Calculated properties

When a free-standing (0001) film of 10 cation layers cut from wurtzite (P63mc) ZnO (2×2 cell, with 1 × (O²⁻ added on the positive face and O²⁻ taken off on the negative face) per 36 Å² cell) is calculated with r2SCAN+rVV10 (remark: not checked against measurements; the relaxation didn't fully converge), the mean bond length in cation layer 7 (counted from the polarization's positive face) is 1.971 Å, the mean bond length in cation layer 8 (counted from the polarization's positive face) is 1.971 Å, the mean bond length in cation layer 9 (counted from the polarization's positive face) is 1.969 Å and the mean bond length in cation layer 10 (counted from the polarization's positive face) is 1.899 Å.